Simulation summary

[DFT-HSE06] BaMn6O12 (space group C2/m): calculated energy gap including spin-orbit interaction = 1.85 eV
[DFT-r2SCAN] MgNd2 (space group #63) (remark: 4f moments left out; the magnetic order is undecided): net spin moment = 0.0 μB/atom
[r²SCAN+rVV10] Hg2GeSiP4 (space group I-4), temperature: 300, grain: 1: r2SCAN BTE lattice thermal conductivity along c at room temperature = 2.37 W m-1 K-1
[r²SCAN+rVV10] CuLaSi (space group #194): E_f = -0.7 eV atom⁻¹
[DFT-r2SCAN] ZrTa2N (space group I4/mmm): ρ_calc = 12.37 g/cm^3, ΔE vs. competing phases = 22 meV per atom, E_coh per atom = 7.52 eV atom⁻¹, electronic DOS g(EF) = 0.40 per eV per atom
[r²SCAN+rVV10] InSiSe3 (space group #162): average volume per atom = 25 Å³/atom
[DFT-r2SCAN] CrO2 (space group #62): ρ_calc = 4.50 g/cm^3, ΔE vs. competing phases = 71 meV per atom, E_coh per atom = 5.17 eV atom⁻¹; vs measured: CrO2 (P42/mnm): cohesive energy 5.16 eV per atom; CrO2 (tetragonal, P42/mnm): density 4.89 g/cm³ (298 K)
[DFT-r2SCAN] Ga2Li3 (space group #166): ρph(300 K) along the best-conducting direction (r2SCAN) = 11.17 μΩ·cm